{"compound": "MgZn4SeTe4", "space_group": "Imm2, orthorhombic", "system": "uniaxially strained by +2.4% along [001], zero transverse strain", "method": "PBEsol", "remark": "doubtful", "total (electronic + ionic) dielectric constant": 11}
{"compound": "MgCdZnS3", "space_group": "R3m, rhombohedral", "system": "+1% [11-20] uniaxial strain", "method": "PBEsol", "total (electronic + ionic) dielectric constant": 9}